formula	system	method	remark	Bader charge of the reacting Li atom at the transition state [e]	Bader charge of the reacting F atom at the transition state [e]	Bader charge of the reacting C atom at the transition state [e]	Bader charge of the reacting Cl atom at the transition state [e]
LiF (100)	ligand transfer F* + CH3COCl → Cl* + CH3COF, which hands Cl to a top Li atom (originally bonded to 5 F), 1.18 nm² supercell	r2SCAN+rVV10	the saddle may be that of another motion	0.91	-0.69	1.56	-0.77